r2SCAN ΔSCF predicts that an In atom (with a share of the trapped electrons; neighbours O at 2.11, 2.14, 2.22 and 2.28 Å; nearest metal In at 3.09 Å; 3.44 Å from the defect) at interstitial H (charge -1; as a hydroxyl; nearest metals In at 2.5 Å, In at 2.6 Å, Zn at 2.6 Å, Zn at 2.7 Å and In at 2.9 Å) in amorphous In-Ga-Zn oxide (In:Ga:Zn = 5:1:6) (remark: not checked against measurements; a learned potential made the glass; it may ionize in a larger cell; metals trap two of the electrons, and in HSE06 such forms are almost never as stable as charge +1; includes a lasting rearrangement of the glass; without the cell's charged background, about 0.2 eV higher per unit of positive charge) has an EB(In 3d) − ⟨EB(In 3d, defect-free film)⟩ of -0.19 eV.

HSE06 ΔSCF on r2SCAN geometries gives an In atom (neighbours O at 2.01, 2.06, 2.11 and 2.17 Å; nearest metal In at 3.39 Å) in amorphous InGaZnO4 with a low mass density of 5.24 g cm⁻³ (pristine, quenched model 2) (remark: not checked against measurements; a learned potential made the glass) an EB(In 3d) − ⟨EB(In 3d, defect-free film)⟩ of 0.17 eV.

r2SCAN ΔSCF gives an In atom (with a share of the trapped electrons; neighbours O at 2.06, 2.08 and 2.18 Å; nearest metal In at 2.81 Å; 1.26 Å from the defect) at an O vacancy (charge 0; the missing O was bonded to 2 In and 2 Zn; nearest metals In at 1.3 Å, In at 1.8 Å, Zn at 2.3 Å, Zn at 2.7 Å and Ga at 3.5 Å) in amorphous oxide with a metal composition of In:Ga:Zn = 2:1:1 (remark: not checked against measurements; a learned potential made the glass; includes a lasting rearrangement of the glass) an EB(In 3d) − ⟨EB(In 3d, defect-free film)⟩ of -0.24 eV.

HSE06 ΔSCF on r2SCAN geometries gives an In atom (with a share of the trapped electrons; neighbours O at 2.18, 2.21 and 2.21 Å; nearest metal Zn at 2.65 Å; 3.98 Å from the defect) at an O vacancy holding one H (charge -1; as H on metal; the missing O was bonded to 2 In and 2 Zn; nearest metals Zn at 1.8 Å, Zn at 1.9 Å, In at 2.1 Å, In at 2.5 Å and Zn at 3.6 Å) in amorphous oxide with a metal composition of In:Ga:Zn = 4:2:3 (remark: not checked against measurements; a learned potential made the glass; it may ionize in a larger cell; metals trap two of the electrons, and in HSE06 such forms are almost never as stable as charge +1; without the cell's charged background, about 0.2 eV higher per unit of positive charge) an EB(In 3d) − ⟨EB(In 3d, defect-free film)⟩ of -0.38 eV.

r2SCAN ΔSCF predicts that an In atom (neighbours O at 2.05, 2.08, 2.16, 2.19 and 2.21 Å; nearest metal In at 3.04 Å; 2.76 Å from the defect) at an O vacancy (charge +2; the missing O was bonded to 3 In; nearest metals In at 2.2 Å, In at 2.2 Å, In at 2.8 Å, In at 3.3 Å and In at 3.6 Å) in amorphous In-Zn-O with In:Zn = 2:1 (remark: not checked against measurements; a learned potential made the glass; includes a lasting rearrangement of the glass; without the cell's charged background, about 0.2 eV higher per unit of positive charge) has an EB(In 3d) − ⟨EB(In 3d, defect-free film)⟩ of 0.35 eV.

r2SCAN ΔSCF predicts that an In atom (neighbours O at 2.08, 2.09, 2.09, 2.16 and 2.23 Å; nearest metal In at 3.14 Å) in amorphous In-Ga-Zn oxide (In:Ga:Zn = 10:1:1) (defect-free, quenched sample 4) (remark: not checked against measurements; a learned potential made the glass) has an EB(In 3d) − ⟨EB(In 3d, defect-free film)⟩ of -0.10 eV.

PBEsol ΔSCF on r2SCAN geometries predicts that a vacancy–vacancy defect pair (Va_O–Va_O) in bixbyite In2O3 [No. 206] (charge +2, atom: In with 4 O at 2.22 to 2.29 Å, 2.0 Å from the defect) (remark: such values missed their lab check, which had only other elements; less sure, as charge may have moved towards the hole) has a ΔEB(In 3d) relative to the same site in the perfect lattice of 0.43 eV and an In 3d binding energy minus its site-averaged value in the defect-free lattice of 0.44 eV.

HSE06 ΔSCF on r2SCAN geometries gives an In atom (with a share of the trapped electrons; neighbours O at 2.20, 2.24, 2.27 and 2.33 Å; nearest metal Zn at 2.77 Å; 1.72 Å from the defect) at an O vacancy (charge 0; the missing O was bonded to 2 In and 2 Zn; nearest metals Zn at 1.7 Å, In at 1.7 Å, In at 2.3 Å, Zn at 3.0 Å and Ga at 3.5 Å) in amorphous oxide with a metal composition of In:Ga:Zn = 1:1:2 (remark: not checked against measurements; a learned potential made the glass; the structure isn't a minimum in HSE06) an EB(In 3d) − ⟨EB(In 3d, defect-free film)⟩ of -0.19 eV.

HSE06 ΔSCF on r2SCAN geometries predicts that a random atom in amorphous oxide with a metal composition of In:Ga:Zn = 4:1:1 (pristine structure) (remark: not checked against measurements; a learned potential made the glass) has an average In 3d binding energy shift of 8 sites with respect to the In average in the defect-free film of -0.01 eV, an In 3d core-level shift (CLS) from the mean In 3d BE of the defect-free film, minimum across 8 sites of -0.50 eV, an In 3d core-level binding energy shift relative to the In average in the defect-free film (maximum over 8 sites) of 0.40 eV, a 1σ width of the In 3d core-level shift (CLS) distribution for 8 sites of 0.25 eV, an In 3d BE shift vs. the defect-free film's In mean (average of the 3 sites with 5 O as bonded neighbors) of 0.06 eV and an In 3d BE shift vs. the defect-free film's In mean (average of the 4 sites with 6 O as bonded neighbors) of -0.17 eV.

HSE06 ΔSCF on r2SCAN geometries gives an In atom (with a share of the trapped electrons; neighbours O at 2.06, 2.24 and 2.25 Å; nearest metal In at 2.89 Å; 4.09 Å from the defect) at interstitial H (charge -1; as a hydroxyl; nearest metals Zn at 2.3 Å, Zn at 2.5 Å, In at 2.5 Å, In at 2.8 Å and Ga at 3.0 Å) in amorphous oxide with a metal composition of In:Ga:Zn = 3:1:1 (remark: not checked against measurements; a learned potential made the glass; metals trap two of the electrons, and in HSE06 such forms are almost never as stable as charge +1; includes a lasting rearrangement of the glass; without the cell's charged background, about 0.2 eV higher per unit of positive charge) an EB(In 3d) − ⟨EB(In 3d, defect-free film)⟩ of -0.56 eV.

HSE06 ΔSCF on r2SCAN geometries gives an In atom (with a share of the trapped electrons; neighbours O at 2.20, 2.24 and 2.30 Å; nearest metal In at 2.89 Å; 1.87 Å from the defect) at an O vacancy (charge 0; the missing O was bonded to 4 In; nearest metals In at 1.9 Å, In at 2.1 Å, In at 2.3 Å, In at 3.0 Å and Ga at 3.2 Å) in amorphous In-Ga-O with In:Ga = 3:1 (remark: not checked against measurements; a learned potential made the glass; it may ionize in a larger cell) an EB(In 3d) − ⟨EB(In 3d, defect-free film)⟩ of -0.61 eV.

LAK ΔSCF on r2SCAN geometries gives an In atom (neighbours O at 2.05, 2.15, 2.21 and 2.50 Å; H at 1.78 Å; nearest metal Zn at 3.31 Å; 1.78 Å from the defect) at an O vacancy holding one H (charge +1; as H on metal; the missing O was bonded to 2 In and 1 Ga; nearest metals In at 2.0 Å, In at 2.4 Å, Ga at 2.4 Å, Ga at 3.2 Å and Zn at 3.5 Å) in amorphous oxide with a metal composition of In:Ga:Zn = 3:1:2 (remark: not checked against measurements; a learned potential made the glass; without the cell's charged background, about 0.2 eV higher per unit of positive charge) an EB(In 3d) − ⟨EB(In 3d, defect-free film)⟩ of 0.13 eV.